Crystal	Symmetry	System	Functional	Remark	Result
orthorhombic Sr3Sn2O7	Cmcm	Cu dopant on a Sn site (CuSn), substituted fraction x = 1/4	PBEsol	doubtful: the cell's symmetry or starting geometry may have kept it from a lower structure	theoretical widest gap in the density of states around EF 1.751 eV; theoretical highest occupied to lowest unoccupied eigenvalue gap 0.000 eV
rhombohedral Fe4CoGa2	R-3m	-	r2SCAN	doubtful	formation enthalpy -0.1 eV atom⁻¹
MgCd2ZnO4	Cmmm	-	MACE-MPA-0 (machine-learned potential)	-	K0 113 GPa
cubic Ra2CaPtO6	Fm-3m	-	LDA	-	N(E) within ~0.4 eV of EF 0.643 states/eV per atom
Nb2Mo3S7Se3	-	neutral missing S atom (VS) (site 6 of 7) in a sheet, periodic cell with 30 atoms	r2SCAN	doubtful	electron work function 6.0 eV
rhombohedral Sr2PtNiO6	R-3	(11-20) surface plane, slab thickness = 11.1 Å	HSEsol	-	ionisation energy 6.4 eV
YSc2Cu	-	thin film exposing the (110) face, approximately 8 Å thick, indexed in the ordered unit cell, with Hf on the outermost Sc sites	optB88-vdW	-	magnetic moment 0.0 μB/atom
tetragonal Y3ScAg2	P4/mmm	(101) surface plane, slab thickness = 13.6 Å	PBEsol	-	electron work function 3.4 eV
Ta4IrRhNi16	P-1	-	MACE-MPA-0 (machine-learned potential)	-	formation enthalpy -0.3 eV atom⁻¹
tetragonal CaCu4Zn4	I4/m	(101) surface plane, slab thickness = 3.8 Å	PBEsol	-	electron work function 4.0 eV
monoclinic Hf2Zr2CoRuSi4	Cm	-	MACE-MPA-0 (machine-learned potential)	-	formation enthalpy -0.9 eV atom⁻¹
monoclinic Pb8Sn4S9BrSe2	Cm	dopants on mutually distant sites	HSE06	-	theoretical widest gap in the density of states around EF 0.236 eV; theoretical highest occupied to lowest unoccupied eigenvalue gap 0.000 eV
trigonal ordered InP0.625As0.375	P3m1	S dopant on a P site (SP) (site 5 of 5), substituted fraction x = 1/15	HSE06	doubtful	ΔE_sub 0.4 eV
orthorhombic TaIrSi	Pnma	Hf dopant on a Ta site (HfTa), x_Hf = 25%	r²SCAN+SOC	-	N(E) within ~0.4 eV of EF 0.365 states/eV per atom
cubic Nb2CrMn	Fm-3m	(110) surface plane, slab thickness = 4.3 Å	r2SCAN	-	specific surface energy 2.1 J/m²
tetragonal NbW2Ge2Si4	I4mm	(110) surface plane, slab thickness = 4.6 Å	HISS	-	theoretical band gap 0.0 eV